DFT results

crystal	symmetry	system	method	bulk resistivity at room temperature [μΩ cm]	expt.
MgMo2Pt3	P4/mmm, no. 123	-	PBEsol	26.0	-
MoNiSi	Imma, no. 74	on the lattice of MoNiGa	r2SCAN	62.7	-
Ti2Ge	P4/nmm, no. 129	-	PBEsol	41.7	-
Nb6WZn	I4/mmm, no. 139	-	PBEsol	44.6	-
fluorite-type cobalt disilicide	Fm-3m, no. 225	-1% biaxial strain in the (001) plane	PBEsol	9.0	unstrained CoSi2 (fluorite, Fm-3m): resistivity = 15 μΩ cm (298 K, approximate)
LuLaO2	R-3m, no. 166	-	PBEsol	14.8	-
ScHfN2	P4/mmm, no. 123	-	PBEsol	9.1	-
Mo2Al3	C2/m, no. 12	-	PBEsol	68.0	-
Ti2GaN	P63/mmc	-	r2SCAN	22.0	-
ordered Ba0.25Sr0.75Al2	P3m1, no. 156	-	PBEsol	32.6	-
HfTiMoNi	P4mm	-	r2SCAN	26.8	-
TiNbSiC	P6_3mc, no. 186	-	PBEsol	15.3	-
PdPtSn4	P4/mmm	-	PBEsol	12.3	-
LuNiSiN	P4/nmm, no. 129	-	PBEsol	23.0	-
In3P2As	P-3m1, no. 164	-0.5% uniaxial strain along [0001]	PBEsol	28.6	-
Pd3Cu	Pmm2, no. 25	-	PBEsol	17.0	-
Nb2PtAl3	P63/mmc	on the lattice of Nb2NiAl3	r2SCAN	13.1	-
Ta4InC2P	P-6m2	-	r2SCAN	23.8	-
PtCuAl2	P-6m2, no. 187	-	PBEsol	13.9	-
Sc2ZrZn	P4mm	-	r2SCAN	92.0	-
MgScTi	I4mm, no. 107	-	r2SCAN	28.2	-
ordered Mg1.5Zn0.5Ag	P4/mmm, no. 123	-	PBEsol	6.1	-
PtRh3	Pmm2	-	PBEsol	13.2	-
HfTiCSb	P63mc	-	PBEsol	22.7	-
ZrTaGa	Imma, no. 74	-	PBEsol	49.0	-
Y2Sc2Si2N	I4/mmm, no. 139	on the lattice of Y2Sc2Ge2N	r2SCAN	112.6	-
YRhNiB2C	I-4m2, no. 119	-	PBEsol	14.3	-
SrAl	Cmcm, no. 63	-	r2SCAN	43.4	-
HfV3Ga2C2	P3m1, no. 156	-	PBEsol	38.7	-
ZrTaB4	P6/mmm, no. 191	2 + 2 superlattice	r2SCAN	9.8	-
ZrNbP2	R3m, no. 160	-	r2SCAN	43.7	-
CaAu2Si2	I4/mmm, no. 139	-	PBEsol	12.7	-